DFT results

At the RPBE ΔSCF on r2SCAN+rVV10 geometries level, a surface W atom (bonded to 10 W, and to O and C of the adsorbate; level with the adsorbate-free surface's top heavy atom; one of 3 alike) beside intact adsorbed Mo(CO)6 on adsorbate-free W(110) (adsorbed at an areal density of 0.88/nm²) (remark: its lab check passed, but had no case like this; at best metastable, as a reacted form is lower) shows a W 4f7/2 core-electron binding energy (CEBE) from EF on a scale anchored to one measured line of 31.35 eV and an EB(W 4f7/2) − EB(substrate W 4f7/2) of -0.04 eV.